MnFeCoGa (space group F-43m, cubic) by optB88-vdW -> formation enthalpy -0.1 eV/atom
In2Ga3AlN6 (space group P3m1) by DFT (r2SCAN) -> formation enthalpy -0.5 eV/atom
Cu3V2O8 (space group P-1, triclinic) by PBE+U -> formation enthalpy -1.7 eV/atom
TaWMo2S8 (space group Pmm2) by DFT (LDA) (remark: doubtful: it includes the strain energy of another functional's geometry) -> formation enthalpy -1.1 eV/atom
cubic perovskite YAlO3 by DFT (PBE) -> formation enthalpy -3.2 eV/atom [lab value: YAlO3 (perovskite, Pnma): formation enthalpy = -1813.4 kJ/mol (298 K)]
AgCu2Ga (space group F-43m, cubic) by DFT (PBEsol) -> formation enthalpy 0.0 eV/atom
LiGaSSe (space group P-6m2, hexagonal) by PBE+D3(BJ) -> formation enthalpy -0.5 eV/atom
TlCuO (space group Pmmm, orthorhombic) by revTPSS (remark: doubtful: it includes the strain energy of another functional's geometry) -> formation enthalpy -0.3 eV/atom
WGe2SiO8 (space group P3m1, trigonal) by DFT (PBEsol) -> formation enthalpy -1.7 eV/atom
Ba2OTe (space group R-3m, rhombohedral) by SevenNet-0 (machine-learned potential) -> formation enthalpy -2.0 eV/atom
YNi2Si2 (space group I4/mmm, tetragonal) by BLYP (remark: doubtful: it includes the strain energy of another functional's geometry) -> formation enthalpy -0.7 eV/atom
Mo3PtS8 (space group P-6m2, hexagonal) by r2SCAN+rVV10 (remark: doubtful: it includes the strain energy of another functional's geometry) -> formation enthalpy -0.7 eV/atom
NiSe (space group F-43m, cubic) by rev-vdW-DF2 -> formation enthalpy -0.2 eV/atom [lab value: NiSe (phase not stated): formation enthalpy = -74.9 kJ/mol (298 K)]
Sr2AlBiO6 (space group Fm-3m, cubic) by DFT (PBEsol) -> formation enthalpy -2.4 eV/atom
Ba2ZrTiO6 (space group Fm-3m, cubic) by DFT (PBE) -> formation enthalpy -3.2 eV/atom
SrTiRu2Si2 (space group P4mm, tetragonal) by DFT (PBE) -> formation enthalpy -0.5 eV/atom
Ca6P3Br2Cl (space group P31m, trigonal) by PET-OMAD-S (machine-learned potential) -> formation enthalpy -1.6 eV/atom
Hf3ZrN4 (space group I4/mmm) by DFT (PBEsol) (remark: doubtful: it includes the strain energy of another functional's geometry) -> formation enthalpy -2.0 eV/atom
Ga4As2NSb (space group Pm, monoclinic) by LAK (remark: doubtful: it includes the strain energy of another functional's geometry) -> formation enthalpy -0.2 eV/atom
BaMg2Sb2 (space group P-3m1, trigonal) by DFT (PBE) -> formation enthalpy -0.8 eV/atom
LiH2N (space group P-42_1m, tetragonal) by vdW-DF-C09 -> formation enthalpy -0.7 eV/atom [lab value: LiH2N (tetragonal, I-4): formation enthalpy = -180 kJ/mol]
K5NaSe3 (space group P-62m, hexagonal) by SCAN (remark: doubtful: it includes the strain energy of another functional's geometry) -> formation enthalpy -1.1 eV/atom
Sc2Ge2Te5 (space group P-3m1, trigonal), ordered, space group P-3m1, 43% unlike pairs by DFT (LDA) (remark: doubtful: it includes the strain energy of another functional's geometry) -> formation enthalpy -0.7 eV/atom
Cr2CoPd (space group P4/mmm) by PET-OMat-S (machine-learned potential) -> formation enthalpy 0.1 eV/atom